With r2SCAN, we obtain for an O atom (bonded to 1 In and 2 Ga; 2.68 Å from the defect) at interstitial H (charge +1; as a hydroxyl; nearest metals Ga at 2.4 Å, Ga at 2.5 Å, In at 2.5 Å, Ga at 2.6 Å and In at 2.8 Å) in amorphous In-Ga oxide (In:Ga = 1:2) (remark: not checked against measurements; a learned potential made the glass; without the cell's charged background, about 0.2 eV higher per unit of positive charge; with the core hole its sign may differ) an initial-state O 1s binding-energy shift (relative to its element's mean in the defect-free film) of 0.11 eV and an initial-state O 1s binding-energy shift (relative to the same atom without the defect) of 0.17 eV.